DFT results

Crystal, Space group, Case, Functional, Remark, Result, measured
RhSn2, "I4/mcm, No. 140", "biaxial ε_∥ = +1%, (001) plane", HSE06, -, min. optical phonon freq. at Γ (imag. as negative) 86.62 cm-1, -
ordered Cd0.5Hg0.5Te, "P3m1, No. 156", -, PBEsol, -, "min. optical phonon freq. at Γ (imag. as negative) 22.45 cm-1; lattice thermal conductivity at 300 K, averaged over x, y and z 1.884 W/m-K; κ_L (⊥ c, 300 K) 1.872 W/m-K; c-axis phonon thermal conductivity κ_ph at T = 300 K 1.910 W/m-K; orientation-averaged phonon thermal conductivity at 300 K for isotopically pure material 1.896 W/m-K", -
CaO6PdSb2, "R3, No. 146", using the CaPdBi2O6 cell parameters, r2SCAN, -, min. optical phonon freq. at Γ (imag. as negative) 82.82 cm-1; average electronic part of the relative permittivity 6.108; directionally averaged long-wavelength refractive index 2.471, -
Ag2CsNaSe2, "P-3m1, No. 164", -, PBEsol, -, min. optical phonon freq. at Γ (imag. as negative) 47.15 cm-1, -
Al2Fe3Sn, "P4/mmm, No. 123", -, r2SCAN, doubtful: it relaxed to a cell whose proportions differ from the given one's by over 8%, min. optical phonon freq. at Γ (imag. as negative) 89.02 cm-1, -
BaCu2F2S2Sr, "P4mm, No. 99", "+2.4% shear, axes [110] and [001]", PBEsol, -, min. optical phonon freq. at Γ (imag. as negative) 65.91 cm-1; average electronic part of the relative permittivity 5.701; directionally averaged long-wavelength refractive index 2.388, -
AlF6Sr, "Fm-3m, No. 225", "biaxial ε_∥ = +3.6%, (001) plane", PET-MAD-S 1.6 (machine-learned potential), -, min. optical phonon freq. at Γ (imag. as negative) 18.37 cm-1, -
Mo2Si8VW, "Pmmm, No. 47", -, PET-OMat-S (machine-learned potential), -, min. optical phonon freq. at Γ (imag. as negative) 151.6 cm-1, -
Zr3HfN2, Amm2, -, PBEsol, -, min. optical phonon freq. at Γ (imag. as negative) 41.00 cm-1; electron-phonon coupling strength λ 0.373; conduction-electron mean free path at 300 K 6.798 nm, -
NbAgCo4, F-43m, -, optPBE-vdW, -, min. optical phonon freq. at Γ (imag. as negative) 124.3 cm-1, -
CNZr4, "Cmmm, No. 65", "biaxial ε_∥ = +1%, (010) plane", r2SCAN, -, min. optical phonon freq. at Γ (imag. as negative) 72.17 cm-1, -
Cd4Se2SnTe3, "R3m, No. 160", -, r2SCAN, -, min. optical phonon freq. at Γ (imag. as negative) 32.42 cm-1, -
CsLiNaP, "R3m, No. 160", -, PBEsol, -, min. optical phonon freq. at Γ (imag. as negative) 64.74 cm-1, -
Cu3Au-type MnNi3, -, -2% [001] uniaxial strain, MEAM (force field), -, min. optical phonon freq. at Γ (imag. as negative) 205.9 cm-1, -
Ag3NbSeTe3, R3m, -, PET-OMAD-S (machine-learned potential), -, min. optical phonon freq. at Γ (imag. as negative) 36.97 cm-1, -
GeLi2SSe2, "Cmc2_1, No. 36", -, r2SCAN, -, min. optical phonon freq. at Γ (imag. as negative) 55.65 cm-1, -
ThSi2-type YSi2, I41/amd, -1.5% biaxial strain in the (110) plane, PET-OMat-S (machine-learned potential), -, min. optical phonon freq. at Γ (imag. as negative) 96.80 cm-1, -
Ag3Rb3Sb2, "R-3m, No. 166", -, r2SCAN, -, min. optical phonon freq. at Γ (imag. as negative) 40.89 cm-1, -
In3SnSr2, "Cm, No. 8", -, PET-OMAD-S (machine-learned potential), -, min. optical phonon freq. at Γ (imag. as negative) 43.46 cm-1, -
AgMgNiSc, "F-43m, No. 216", using the MgScPdNi cell parameters, r2SCAN, -, min. optical phonon freq. at Γ (imag. as negative) 115.5 cm-1, -
ceria (CeO2), -, "biaxial ε_∥ = -4.5%, (110) plane", PBEsol, -, min. optical phonon freq. at Γ (imag. as negative) 283.2 cm-1; average electronic part of the relative permittivity 7.532; directionally averaged long-wavelength refractive index 2.744, "unstrained CeO2 (Fm-3m): refractive index = 2.31 (at 589 nm); unstrained CeO2 (fluorite, Fm-3m): electronic permittivity = 5.31"
WO3, Pm-3m, +3.6% biaxial strain in the (111) plane, r2SCAN, -, min. optical phonon freq. at Γ (imag. as negative) -380.6 cm-1, -
BaSiF6, Fm-3m, +3% biaxial strain in the (001) plane, PBEsol, -, min. optical phonon freq. at Γ (imag. as negative) 39.12 cm-1; average electronic part of the relative permittivity 1.791; directionally averaged long-wavelength refractive index 1.338; optical birefringence (extraordinary minus ordinary) 0.007, -
MoN2Zr, "P-6m2, No. 187", -, LDA, -, min. optical phonon freq. at Γ (imag. as negative) 140.6 cm-1, -
ordered ZnS0.5Te0.5, "P3m1, No. 156", "biaxial ε_∥ = -1.2%, (11-20) plane", HSE06, -, min. optical phonon freq. at Γ (imag. as negative) 29.56 cm-1, -
Na3S4Sb, "P-43m, No. 215", -, PET-OMAD-S (machine-learned potential), -, min. optical phonon freq. at Γ (imag. as negative) 46.71 cm-1, -
Ba2F6Zn, "P-3m1, No. 164", -, r2SCAN, -, min. optical phonon freq. at Γ (imag. as negative) -29.42 cm-1; average electronic part of the relative permittivity 2.574; directionally averaged long-wavelength refractive index 1.604; optical birefringence (extraordinary minus ordinary) -0.002, -
AgNTi2Zr, "P4/mmm, No. 123", +1% [110] uniaxial strain, r2SCAN, -, min. optical phonon freq. at Γ (imag. as negative) 118.8 cm-1, -
In4NPAs2, P3m1, -1.5% biaxial strain in the (10-10) plane, r2SCAN, -, min. optical phonon freq. at Γ (imag. as negative) 33.06 cm-1, -
WCu4Al3, I4/mmm, -, r2SCAN, -, min. optical phonon freq. at Γ (imag. as negative) 123.8 cm-1, -
InNZr2, "R-3m, No. 166", -, LDA, -, min. optical phonon freq. at Γ (imag. as negative) 92.53 cm-1, -
Hf5Cu, P4/mmm, -, r2SCAN, -, min. optical phonon freq. at Γ (imag. as negative) 50.59 cm-1, -